Calculations on tetragonal Rh₂CoAl₃ (space group P4/mmm) with GGA-PBEsol yield an E_f of -0.93 eV atom⁻¹.